We ran r²SCAN+rVV10 on the etch step *NH + HCl(g) → Cl (on 1 Ga) + *NH-H (HCl splitting its H-Cl bond; once the site has reacted with 1 HCl) on bare GaN(10-10) (0.99 nm² cell) and found that its N–H distance of the newly created bond at the product geometry is 1.03 Å.